Compound	Symmetry	Functional	Average distance between Sn and its 9 nearest neighbours [Å]
orthorhombic Ca₄Nb₄Sn₃Ge	#38	r2SCAN meta-GGA	3.058